First-principles data

Crystal, Space group, System, Theory, Remark, Formation enthalpy [eV]
WMoCu2Al8, "P312, #149", "neutral boron interstitial, 36-atom cell, from the pure elements", DFT-LDA, doubtful: it includes the strain energy of another functional's geometry, 0.2
Ga2AlN3, "P31m, #157", "neutral aluminum self-interstitial, 36-atom cell, from the pure elements", r2SCAN meta-GGA, -, 8.7
Si2CGe, "Cm, #8", "neutral silicon monovacancy (site 6 of 8), 48-atom cell, from the pure elements", DFT (PBEsol), -, 3.0
Ge2SbSe3, "P-1, #2", "neutral antimony self-interstitial, 36-atom cell, from the pure elements", rVV10, -, 0.9
Mo2CoAl9, "P1, #1", "neutral aluminum monovacancy (site 2 of 5), 36-atom cell, from the pure elements", HSE06 hybrid DFT, doubtful: it includes the strain energy of another functional's geometry, 1.9
Pt5S3Se6Te, "P3m1, #156", "neutral selenium antisite on the sulfur site (site 3 of 3), 45-atom cell, from the pure elements", r2SCAN+D3(BJ), -, 0.0
TiSn3NbS10, "P3m1, #156", "neutral tin monovacancy (site 1 of 3), 45-atom cell, from the pure elements", rVV10, -, 5.4
ScZr4, "C2/m, #12", "neutral scandium antisite on the zirconium site, 30-atom cell, Sc-rich", MACE-MPA-0 (machine-learned potential), -, 0.0
Ru2NiB2, P4/mbm, "neutral Ru vacancy, 40-atom cell, from the pure elements", DFT-LDA, doubtful: it includes the strain energy of another functional's geometry, 1.9
Fe5Al4Si, "P4/mmm, #123", "neutral silicon monovacancy, 40-atom cell, from the pure elements", DFT (PBEsol), doubtful, 3.7
LaZnAl, "C2/m, #12", "neutral aluminum monovacancy, 24-atom cell, from the pure elements", r2SCAN+SOC, doubtful: it includes the strain energy of another functional's geometry, 1.9
GeSi3C, "R-3m, #166", "neutral carbon antisite on the germanium site, 40-atom cell, from the pure elements", DFT (PBEsol), -, 4.0